Calculated properties

Task: estimate the r²SCAN result for In₂Al₂N₃P (Cm, monoclinic).
Answer: minimum first-shell coordination distance d_min of P 2.268 angstrom and longest P bond length in the first coordination shell 2.406 angstrom

Q: What does HSE give for PdP₂ (C2/c, monoclinic)?
A: The minimum first-shell coordination distance d_min of P is 2.201 angstrom and the longest P bond length in the first coordination shell is 2.338 angstrom.